Computed values

| Crystal | Symmetry | System | Theory | Remark | Result |
|---|---|---|---|---|---|
| reaction H2* → 2 H* on Si-terminated C54-TiSi2(111) precovered with 17.6 H per nm² | - | 1.36 nm² cell | optB88-vdW//rev-vdW-DF2 | the same calculation in rev-vdW-DF2 missed its lab check on clean surfaces' barriers; the layer has a lower arrangement that the search missed; the barrier may be too high, as the path starts above the reactants' lowest state; the surface itself rearranges; the layer rearranges into a higher form than its reference, and a lower one may exist; the search may have missed a lower arrangement of the layer; may include a further rebuilding of the surface; DFT didn't follow the whole path | apparent activation energy relative to the gas-phase reactant 0.54 eV |
| Ag substituting for Ni at the Σ3 (111)[1-10] symmetric tilt grain boundary in CsCl-type NiAl | - | 7.04 solute atoms per nm² | PBEsol + Landauer transport | the same calculation in r2SCAN missed its lab check on pure metals' clean boundaries; may not be converged | impurity-induced excess boundary resistance (resistance × area) 0.51 fΩ m²; ASR (area-specific resistance) 1.19 fΩ m²; mean electron reflectance 56.3 %; Landauer–Büttiker conductance per unit area 0.4732 ×10¹⁵ S/m² |
| pristine GaAs(110) | - | S atom (in F3S, which has no bond to the surface; bonded to 3 F) of reacted SF6 (split into F3S (with no bond to the surface) and 3 × F (on Ga)), coverage 0.74 per nm² | r2SCAN ΔSCF on r2SCAN+rVV10 geometries | not checked against measurements; other products may be lower | S 2p3/2 binding-energy shift excluding final-state relaxation, relative to S coordinated to 6 F in gaseous SF$_{6}$ -2.23 eV |
| hydroxylated anatase TiO2(001), with 4.7 terminal OH per nm² | - | surface Ti atom (bonded to 6 O; 1.5 Å below the adsorbate-free surface's top heavy atom) beside intact adsorbed BuPO3H2, coverage 0.78 per nm² | r2SCAN on r2SCAN+rVV10 geometries | the real surface's full reconstruction is left out | atoms-in-molecules (AIM) charge on Ti in the ground state 2.28 e; final-state partial charge on Ti from Bader analysis, including the charge of the core hole 2.10 e |
| amorphous mixed oxide of indium, gallium and zinc in the atomic proportions 1:1:2 | - | O atom (neighbours Zn at 1.92 Å (which has 3 O), Ga at 1.93 Å (4 O), Zn at 2.11 Å (5 O), In at 2.17 Å (6 O); 2.55 Å from the defect) at an O vacancy holding one H (charge -1; as H on metal; the missing O was bonded to 1 In, 1 Ga and 2 Zn; nearest metals In at 1.7 Å, Zn at 2.1 Å, Zn at 2.2 Å, Ga at 2.6 Å and Ga at 3.5 Å) | r2SCAN ΔSCF | not checked against measurements; a learned potential made the glass; metals trap two of the electrons, and in HSE06 such forms are almost never as stable as charge +1; without the cell's charged background, about 0.2 eV higher per unit of positive charge | O 1s binding energy relative to the average for oxygen in the defect-free film -0.22 eV |
| gas-phase reaction Ir(Me-amd)(CO)$_{2}$ + CH$_{4}$ → IrH(Me-amd)(CH$_{3}$)(CO)$_{2}$ | - | Me-amd: N,N'-dimethylacetamidinate | transition-state theory with Eckart tunneling on ωB97M-V//ωB97X-D3(BJ) | this method missed its lab check on rates; may be far slower at low pressure | log10 of the per-collision reaction probability at 100 °C in the high-pressure limit -24.4; log10 of the per-collision reaction probability at 200 °C in the high-pressure limit -20.0; log10 of the per-collision reaction probability at 300 °C in the high-pressure limit -17.1; log10 of the per-collision reaction probability at 400 °C in the high-pressure limit -15.1 |
| GaN(0001), with OH on three in four of the top Ga atoms and H2O on the rest | - | reaction O-H* + TiCl4 → O-TiCl3* + HCl (first ligand exchange), 1.05 nm² cell | transition-state theory on rev-vdW-DF2//r2SCAN+rVV10 | r2SCAN+rVV10 missed its lab check on barriers; a higher saddle may lie on the way; other bonds change too; the polar slab has an unscreened field; the saddle may be that of another motion | lg(k/s⁻¹), adsorbed state → TS, at 400 °C 3.8 |
| HZO (HfZrO$_{4}$) | Pc | nitrogen interstitial, net spin 1 μB at charge +2 and 0 μB at charge +1, in a metastable form at charge +1 | HISS | - | mass-weighted atomic displacement between the relaxed +2 and +1 charge states 2.74 amu^½ Å; maximum atomic displacement between charge states +2 and +1 0.26 Å |
| tetragonal TiTaN$_{2}$ | I4$_{1}$/amd | diffusion of nitrogen-site tin via nitrogen vacancies, an ordered alloy | r2SCAN meta-GGA | this method missed its lab check | diffusion activation energy at constant vacancy concentration 1.92 eV |
| orthorhombic (Pca2_1) ZrO$_{2}$(001) ferroelectric capacitor with W(110) electrodes at zero bias | - | 8 cation planes thick, bcc W strained to fit the film, abrupt single-domain model, polarization counted from cubic fluorite, with 1/2 O removed and 1/2 N added for each outermost cation at its top interface, polarized away from the top interface, planes counted from the interface that the polarization points away from | r2SCAN+rVV10 | not checked against measurements | layer-projected DOS at the Fermi energy, cation layer 7 0.0071 per eV per cation; layer-projected DOS at the Fermi energy, cation layer 8 0.18 per eV per cation |
| bond-breaking attack by aqueous HF, with H$_{3}$O⁺ present, on the Hf–O bond of the Hf-silicate model cluster HfF$_{3}$–OSi(OH)$_{3}$ | - | 3 further explicit waters, etchant at 1 mol/L, its parts already together, a path on which the metal first binds the new group | ωB97M-V/SMD//B3LYP-D4 | this method missed its lab check; includes the metal's uptake of water; the metal may hold too few waters; forms with a further bridge, which can be much lower, were left out | relative electronic energy of the pre-reactive complex (separated reactants set to zero) -139.5 kJ/mol; E$_{el}$(TS1) − E$_{el}$(separated reactants) for Hf–F bond formation with H transfer -115.4 kJ/mol; E$_{el}$(intermediate) − E$_{el}$(separated reactants) with the bond intact and a new non-H2O ligand on the metal -162.3 kJ/mol; electronic energy of TS2 (Hf-O bond cleavage) relative to the separated reactants -144.3 kJ/mol; electronic energy change from the isolated reactants to the product complex -164.8 kJ/mol |
| gaseous Fe(CO)4(SMe2) | - | name: tetracarbonyl(dimethyl sulfide)iron | G0W0@ωB97X-D3(BJ)//ωB97X-D3(BJ) | not checked against measurements | E$_{B}$ of occupied level 13 (numbered from the HOMO, degenerate levels grouped) 16.1 eV; E$_{B}$ of occupied level 14 (numbered from the HOMO, degenerate levels grouped) 16.3 eV; E$_{B}$ of occupied level 15 (numbered from the HOMO, degenerate levels grouped) 16.6 eV; E$_{B}$ of occupied level 16 (numbered from the HOMO, degenerate levels grouped) 18.4 eV; E$_{B}$ of occupied level 17 (numbered from the HOMO, degenerate levels grouped) 19.1 eV; E$_{B}$ of occupied level 18 (numbered from the HOMO, degenerate levels grouped) 20.7 eV |
| surface obtained by adding 0.8 HBr units per nm² to clean Si(100) with p(2×2) dimer buckling | - | recoil ejection of SiH from the surface, kick along the outward normal to the group SiH as a whole, which has 3 Si-Si bonds to the surface and whose Si lies 2.02 Å below the highest atom, 1.18 nm² cell at 0 K | r2SCAN meta-GGA | this method missed its lab check on differences between elements' cohesive energies | energy to remove a neutral SiH fragment to infinity without any relaxation 6.72 eV |
| w-aluminum nitride | - | germanium atom occupying an aluminum lattice site next to a scandium atom occupying an aluminum lattice site, charge 0, spin 1/2, about C1 symmetry, nucleus: N with 3 Al at 1.88 to 1.92 Å and 1 Ge at 1.93 Å, 1.93 Å from the atom with the most spin | HSE06 hybrid DFT | this charge is never the stable one | integrated p spin density inside the atomic PAW sphere 0.059 electrons |
| subsurface interstitial N under the Mo(111) surface | - | the most weakly bound atom of an adsorbed layer of 9.7 N atoms/nm² (5 per cell), with the others left on the surface, most stable site up to 2.15 Å deep | rev-vdW-DF2 | the layer reconstructs the surface, and other reconstructions may be lower; metastable, as a structure with one of the layer's atoms under the surface lies lower | vertical position of N above the clean surface's outermost atoms -2.34 Å; nearest-neighbor N–Mo distance 1.97 Å; minimum separation between this N and the remaining N adatoms 3.20 Å; Bader charge on N -1.40 e |
| m-hafnium oxide | - | nitrogen atom occupying an oxygen lattice site next to a tantalum atom occupying a hafnium lattice site, on the O site with 3 Hf neighbours at a mean 2.08 Å, net spin 1 μB at charge +3 and 0 μB at charge +2, in a metastable form at charge +2 | r2SCAN meta-GGA | one charge is never the lowest (negative U); the pair isn't bound at some charges; such values missed their lab check | Franck–Condon shift d$_{FC}$ in charge state +3, from the geometry of charge state +2 1.17 eV; Huang–Rhys factor on the q = +3 potential energy surface, starting from the q = +2 structure 32; energy of the effective phonon mode at charge +3, 1D configuration coordinate for the +3/+2 transition 32 meV; Franck–Condon shift d$_{FC}$ in charge state +2, from the geometry of charge state +3 1.21 eV; Huang–Rhys factor on the q = +2 potential energy surface, starting from the q = +3 structure 33; energy of the effective phonon mode at charge +2, 1D configuration coordinate for the +3/+2 transition 31 meV |
| amorphous mixed oxide of indium, gallium and zinc in the atomic proportions 1:4:1 | - | O atom (bonded to 3 Ga at 1.84 to 1.95 Å), defect-free, quenched sample 5 | HSE06 on r2SCAN geometries | such values missed their lab check; a learned potential made the glass | ¹⁷O C_Q 6.01 MHz |
| tetragonal MgZnSe$_{2}$ | P$\bar{4}$m2 | iridium atom occupying a magnesium lattice site, an ordered alloy | r2SCAN+rVV10 | the spin is unsure | Ir local moment for q = 0 (PAW sphere) 1.77 μ_B; Ir local moment for q = -1 (PAW sphere) 1.26 μ_B |
| wurtzite-type AlN with calcium substituted on 8.33% and zirconium on 8.33% of the cation sites | - | (0001) film at -3% biaxial strain, one quasi-random Al40Ca4Zr4N48 cell, uniform polarization reversal through the layered hexagonal structure | r2SCAN meta-GGA | not checked against measurements | switching barrier E$_{b}$ 576.1 meV per formula unit; relative energy of the reversed state (initial state = 0, dopants not redistributed) 18.8 meV per formula unit; c-axis spontaneous polarization, half the polarization change on switching 138.0 μC/cm² |
| theta-alumina | - | fluorine atom occupying an oxygen lattice site next to a magnesium atom occupying an aluminum lattice site, charge -1, spin 1/2, on the O site with 3 Al at a mean 1.83 Å and the Al site with 6 O at a mean 1.93 Å, about C1 symmetry, nucleus: F with 2 Al at 1.85 to 1.89 Å and 1 Mg at 2.14 Å, part of the defect, 1.89 Å from the atom with the most spin | r2SCAN on HSE06 geometries | this charge is never the stable one | net unpaired spin inside the atomic Voronoi polyhedron 0.080 electrons |
| W_Zn with added H near the a-Al$_{2}$O$_{3}$/a-InGaZn$_{4}$O$_{7}$ interface | - | 2.7 Å into the amorphous InGaZn4O7 from interface 1 | HSE06 hybrid DFT | one site in one model; shallow levels aren't counted; includes a wider rearrangement of the stack | Fermi-level-independent charge state in the band gap of amorphous InGaZn$_{4}$O$_{7}$ 5 e |
| Cl-terminated Si$_{0.5}$Ge$_{0.5}$(100)-(2×1) (one Cl per dimer atom) | - | one impact of a neutral 50 eV Ar atom, incident at 75° from the normal, on a line that passes 1.96 Å from Cl 2.0 Å above the top and 1.78 Å from Cl 1.9 Å above the top, slab at 0 K, at the moment of the greatest force on the projectile | HSE06 on r2SCAN geometries | not checked against measurements; one trajectory, not a mean | potential energy referenced to the undisturbed surface and a distant projectile 2.84 eV |
| cubic titanium carbide (TiC) | Fm$\bar{3}$m | $\mathrm{O_{i}}$ migration, at rest O takes a site of C and pushes that atom out, under 1 bar each of H2O and H2, as if the solution stayed dilute and no compound formed | r2SCAN+rVV10 + harmonic transition-state theory on rescaled r2SCAN geometries and vibrations | not checked against measurements; a lower path may have been missed | log10 P (permeability in atoms/m/s, T = 100 °C) -52.7; log10 P (permeability in atoms/m/s, T = 400 °C) -20.3; log10 P (permeability in atoms/m/s, T = 800 °C) -5.2 |
| orthorhombic zirconium disilicide (ZrSi$_{2}$) | Cmcm | freestanding 0.99-nm-thick (010)-oriented thin film, 6 atomic layers, both faces Si-terminated and cut 2.14 Å above the next Zr layer | RPBE on rescaled r2SCAN geometries | this method missed its lab check on elements' work functions | work function Φ 5.19 eV |